{"compound": "Al(CH3)3 on Si(110) with every top-layer Si atom capped by one H", "system": "molecular adsorption, coverage 0.80 nm⁻²", "method": "r2SCAN+rVV10", "minimum Al-H distance between adsorbate Al and surface H [angstrom]": 2.15}